First-principles data

| formula | space group | system | theory | remark | result |
|---|---|---|---|---|---|
| MgCd7Te8 | P3m1, no. 156 | - | PBEsol | - | min. optical phonon freq. at Γ (imag. as negative) 26.70 cm⁻¹; isotropic average of the lattice thermal conductivity tensor at 300 K 3.660 W/m·K; κ_L perpendicular to c at 300 K 3.476 W/m·K; c-axis phonon thermal conductivity κ_ph at T = 300 K 4.029 W/m·K; isotopically pure lattice thermal conductivity κ_pure at 300 K, averaged over x, y and z 3.700 W/m·K |
| RbKSn2Sb2 | P4mm, no. 99 | - | r²SCAN | - | theoretical density 4.297 g/cm³; average nearest-neighbor distance 3.286 Å; lattice constant a 5.544 Å; lattice parameter c 7.615 Å; mean Sn-site bond distance (CN = 4) 3.074 Å |
| SrCa2F6 | P-31m, no. 162 | -0.8% biaxial strain in the (0001) plane | HSE06 | - | min. optical phonon freq. at Γ (imag. as negative) 89.43 cm⁻¹ |
| 1T-HfSe2 | P-3m1 | -3.6% biaxial strain in the (0001) plane | r2SCAN+D3(BJ) | without LO-TO splitting | maximum zone-center phonon frequency (no LO-TO splitting) 240 cm⁻¹ |
| TiAuAl | P-6m2, no. 187 | - | MACE-MPA-0 (machine-learned potential) | - | mean atomic volume 16.9 Å³/atom |
| Na2MgZrSe4 | P2/m, no. 10 | - | MACE-MPA-0 (machine-learned potential) | - | bulk modulus B_0 41 GPa |
| PbHg2MgTe2S2 | C2, no. 5 | - | r²SCAN | - | average high-frequency dielectric constant 8.062; directionally averaged long-wavelength refractive index 2.839 |
| SnHfSi2O8 | C2/m, no. 12 | - | PBEsol | - | bulk modulus B_0 247 GPa |
| Sc2InAl2N5 | I4mm | - | HSE06 | - | lattice constant a 3.108 Å; lattice parameter c 21.73 Å; theoretical density 5.200 g/cm³; average nearest-neighbor distance 2.098 Å |
| Ti3TaC2 | R-3m, no. 166 | - | HSEsol+SOC | - | computed VBM–CBM gap 0.00 eV |
| BaNbAuAs2 | I-4m2, no. 119 | - | PBEsol | - | C33 80.78 GPa; C44 19.32 GPa; free-carrier plasma energy averaged over all directions 2.328 eV; basal-plane Drude plasma energy ħω_p 2.435 eV; intraband plasma frequency ω_p (E ∥ c) 2.096 eV; orientationally averaged ρλ figure of merit 23.44 10⁻¹⁶ Ω m² |
| Cd6TeS5 | Cm, no. 8 | - | rVV10 | - | bulk modulus B_0 19 GPa |
| CaMg2Ag4 | I4/mmm | - | PET-OMAD-S (machine-learned potential) | - | ΔH_f -0.24 eV/atom |
| InNiF6 | R-3, no. 148 | - | r²SCAN | - | mean atomic volume 12.8 Å³/atom |
| Sc4Mo2AsTe | Cmmm, no. 65 | - | HISS | without LO-TO splitting | maximum zone-center phonon frequency (no LO-TO splitting) 277 cm⁻¹ |
| Mg3HgZn4S8 | P3m1, no. 156 | - | PET-MAD-S 1.6 (machine-learned potential) | - | bulk modulus B_0 65 GPa |